| Crystal | Case | Theory | Remark | S 2p3/2 chemical shift referenced to the sulfur atom bonded to 6 F in the free SF6 molecule [eV] | S 2p3/2 final-state shift (screening part only) vs. S bonded to 6 F in SF6(g) [eV] |
|---|---|---|---|---|---|
| ZrO2(-111) (monoclinic, clean surface) | S atom (bonded to 6 F) of intact adsorbed SF6, surface concentration Γ = 0.75 nm⁻² | r2SCAN ΔSCF on r2SCAN+rVV10 geometries | not checked against measurements; less sure, as electrons probably drifted into a level that the hole pulls down; functionals disagree widely | -1.42 | -2.17 |